Simulation summary

At the rVV10 level, V₂PtAuNi₈ (P-4m2) (remark: doubtful: it includes the strain energy of another functional's geometry) shows a heat of formation of -0.09 eV atom⁻¹.

At the GGA-PBEsol level, Li9Mg2CdO3 (P-3m1) shows a heat of formation of -0.85 eV atom⁻¹.

At the SevenNet-l3i5 (machine-learned potential) level, Zr₂V₂C₃N (R-3m) shows a heat of formation of -0.69 eV atom⁻¹.

At the r2SCAN+D3(BJ) level, C₂H₉N₄O₄P (Cc) (remark: doubtful: it includes the strain energy of another functional's geometry) shows a heat of formation of -0.78 eV atom⁻¹.

According to r2SCAN+D3(BJ), HgF (I4/mmm) has a heat of formation of -1.35 eV atom⁻¹. As measured, HgF (I4/mmm) has a formation enthalpy of -485 kJ/mol for Hg2F2 (298 K).

At the rev-vdW-DF2 level, pyrite-type MgSe2 (Pa-3) shows a heat of formation of -0.89 eV atom⁻¹.

At the optB88-vdW level, FeGa₂ (Fddd) (remark: doubtful: it includes the strain energy of another functional's geometry) shows a heat of formation of 0.02 eV atom⁻¹.

At the HSE level, CdBiP (C2) (remark: doubtful: it includes the strain energy of another functional's geometry) shows a heat of formation of 0.02 eV atom⁻¹.